Calculated properties

DFT-r2SCAN predicts that V3OsN (space group Pm-3m) has an average C_abs/V of a small sphere in water (λ = 400–700 nm) of 10.3 μm² per μm³.
DFT-r2SCAN predicts that SrIn (space group Fdd2) has an average C_abs/V of a small sphere in water (λ = 400–700 nm) of 21.6 μm² per μm³.
DFT-PBEsol gives Pr2ZnGe4 (space group Pnma) (wavelength: 633, thickness: 10) an average C_abs/V of a small sphere in water (λ = 400–700 nm) of 12.8 μm² per μm³, an average C_abs/V of a small sphere in water (λ = 700–1350 nm) of 4.0 μm² per μm³ and a ⟨ε2^inter⟩ (λ = 800–2500 nm) of 48.7.
DFT-PBEsol gives TaCrGe (space group P-62m) (wavelength: 633, thickness: 10) an average C_abs/V of a small sphere in water (λ = 400–700 nm) of 9.2 μm² per μm³, an average C_abs/V of a small sphere in water (λ = 700–1350 nm) of 3.2 μm² per μm³ and a ⟨ε2^inter⟩ (λ = 800–2500 nm) of 39.3.
DFT-PBEsol predicts that RhPtAl2 (space group Fm-3m) (wavelength: 633, thickness: 10) has an average C_abs/V of a small sphere in water (λ = 400–700 nm) of 21.1 μm² per μm³, an average C_abs/V of a small sphere in water (λ = 700–1350 nm) of 8.3 μm² per μm³ and a ⟨ε2^inter⟩ (λ = 800–2500 nm) of 12.1.